Simulation summary

crystal  space group  functional  average volume per atom [A^3/atom]
PtSn2Se4S2  C2/m  HSE06+D3  24.2